DFT results

* cubic iridium (Ir) (Fm-3m, cubic), [1-12]-oriented step edge on the (110) face, not reconstructed, height of one monolayer: r²SCAN+rVV10 on rescaled PBEsol geometries (remark: this method missed its lab check; not converged with the slab's thickness or the k-mesh) isolated-step energy per unit length (extrapolated from terrace widths of 4.4 to 13.3 Å) 46.1 meV/Å